DFT results

When ZrTi2PdO (space group I4/mcm) is calculated with DFT-r2SCAN, the product of resistivity and electron mean free path along the least favourable axis is 22.8 ×10⁻¹⁶ Ω m².

We ran DFT-r2SCAN on Ta5Ir4Pd (space group P4/mmm) and found that its product of resistivity and electron mean free path along the least favourable axis is 12.9 ×10⁻¹⁶ Ω m².

When SrCu5In (space group I-4m2) is calculated with DFT-r2SCAN, the product of resistivity and electron mean free path along the least favourable axis is 17.4 ×10⁻¹⁶ Ω m².

We ran DFT-r2SCAN on CrRh2Cu (space group P4/mmm) and found that its product of resistivity and electron mean free path along the least favourable axis is 18.9 ×10⁻¹⁶ Ω m².

When YMg2Sb2 (space group P-3m1) is calculated with r²SCAN+rVV10, the product of resistivity and electron mean free path along the least favourable axis is 374 ×10⁻¹⁶ Ω m².

We ran DFT-r2SCAN on Th2RhB10 (space group Pbam) and found that its product of resistivity and electron mean free path along the least favourable axis is 34.3 ×10⁻¹⁶ Ω m².

When Sc2PtSn2 (space group C2/m) is calculated with DFT-r2SCAN, the product of resistivity and electron mean free path along the least favourable axis is 30.4 ×10⁻¹⁶ Ω m².

We ran DFT-r2SCAN on BaNi5P3 (space group Cmcm) and found that its product of resistivity and electron mean free path along the least favourable axis is 31.2 ×10⁻¹⁶ Ω m².

We ran DFT-r2SCAN on La3Y2TaN6 (space group C2/m) and found that its product of resistivity and electron mean free path along the least favourable axis is 20.4 ×10⁻¹⁶ Ω m².

When TaNbVRh (space group P4mm) is calculated with DFT-r2SCAN, the product of resistivity and electron mean free path along the least favourable axis is 16.8 ×10⁻¹⁶ Ω m² and the transport spin polarization P_t is -14 %.

When NiRuIr2 (space group Pmmm) is calculated with DFT-r2SCAN, the product of resistivity and electron mean free path along the least favourable axis is 10.9 ×10⁻¹⁶ Ω m².

When NbNi2Pt6 (space group C2/m) is calculated with DFT-r2SCAN, the product of resistivity and electron mean free path along the least favourable axis is 22.6 ×10⁻¹⁶ Ω m².